DFT results

1. a-InGaZnO (In:Ga:Zn = 1:2:1), O atom (bonded to 1 In, 1 Ga and 1 Zn; 2.72 Å from the defect) at interstitial H (charge -1; as H on metal; nearest metals Zn at 1.7 Å, In at 2.0 Å, In at 2.6 Å, Zn at 3.0 Å and Ga at 3.1 Å): HSE06 on r2SCAN geometries (remark: such values missed their lab check; a learned potential made the glass; usually not the lowest form at this charge) NQCC C_Q for ¹⁷O 5.56 MHz
2. amorphous InGaZnO4 (cooled at 270 K/ps), O atom (bonded to 2 In, 1 Ga and 1 Zn; 3.70 Å from the defect) at interstitial H (charge +1; as a hydroxyl; nearest metals Ga at 2.3 Å, Ga at 2.7 Å, Zn at 2.7 Å, In at 2.8 Å and Zn at 3.0 Å): DFT (r2SCAN) (remark: such values missed their lab check; a learned potential made the glass) NQCC C_Q for ¹⁷O -1.53 MHz, electric field gradient asymmetry parameter 0.63